First-principles data

Q: What does Boltzmann equation in the hybrid HSE06 give for Ni-diopside (CaNiSi2O6) (temperature: 300)?
A: The average phonon linewidth-to-frequency ratio at 300 K from the Boltzmann transport equation with HSE06 is 1.50 % and the relative coherence contribution to the lattice thermal conductivity at 300 K (BTE, HSE06) is 7.00 %.

Q: What does Boltzmann equation in the hybrid HSE06 give for CaCo2MnO6 [No. 8] (temperature: 300)?
A: The average phonon linewidth-to-frequency ratio at 300 K from the Boltzmann transport equation with HSE06 is 0.50 % and the relative coherence contribution to the lattice thermal conductivity at 300 K (BTE, HSE06) is 1.00 %.

Task: estimate the Boltzmann equation in the hybrid HSE06 result for ZnMn2TaON3 [Cm] (temperature: 300).
Answer: average phonon linewidth-to-frequency ratio at 300 K from the Boltzmann transport equation with HSE06 1.53 % and relative coherence contribution to the lattice thermal conductivity at 300 K (BTE, HSE06) 1.15 %

Task: estimate the Boltzmann equation in the hybrid HSE06 result for TlCuO [No. 142] (temperature: 300) (remark: relaxed again to a c axis 10% longer than its try's).
Answer: average phonon linewidth-to-frequency ratio at 300 K from the Boltzmann transport equation with HSE06 11.62 %